Calculations on the (010) surface of ordered Cd0.8Hg0.2S (space group Imm2) (10.3 Å film) with HSE06 yield an electron affinity (EA) of 4.25 eV. Calculations on a Cl dopant on a S site (site 3 of 4) in HfZrS2Se2 (space group P3m1) (1 in 12) with r²SCAN (remark: doubtful: the moment doesn't fit the electron count, so bands are partly filled on this k-mesh) yield a total magnetization of the cell of 0.619 μ_B and a largest atomic spin magnetic moment of 0.111 μ_B.